Y5Zn2 [C2/c, No. 15] by r²SCAN => volume per atom 28.1 Å^3/atom
LaAlGe2O7 [P21/c, No. 14] by r2SCAN+rVV10 => separation between the self-trapped electron level and the bottom of the conduction band 2.53 eV, electron self-trapping energy 0.51 eV
Ba2ZnWO6 [Fm-3m] by r²SCAN => ΔE_f -2.71 eV per atom
ordered Hf0.5Ti0.5C [R-3m, No. 166], C(i) by r²SCAN => E_b of one added C atom -2.58 eV, excess volume of the cell with one added C atom over the pristine cell 9.1 Å3, difference in total cell magnetic moment (with minus without one interstitial C atom) 0.00 μ_B